DFT results

formula; case; functional; remark; binding energy of F relative to a free F atom (positive if bound), Fermi level at the VBM of amorphous InGaZnO4 [eV]; energy required to remove the F atom to a free atom, with the Fermi level at midgap of amorphous InGaZnO4 [eV]; energy released on binding a free F atom, with the Fermi level at the conduction-band minimum of amorphous InGaZnO4 [eV]
an O vacancy with added F near the interface of amorphous SiO2 on amorphous InGaZnO4 (model 2); 6.4 Å into the amorphous InGaZnO4 from interface 2; HISS; "one site in one model; includes a wider rearrangement of the stack; a lower structure may be missing; not checked against measurements"; 1.39; 3.17; 4.94
near-interface Sn_Ga plus F in an a-Al2O3/a-InGaZnO4 stack; 6.9 Å into the amorphous InGaZnO4 from interface 1; HISS; "one site in one model; includes a wider rearrangement of the stack; not checked against measurements"; 0.74; 2.51; 4.29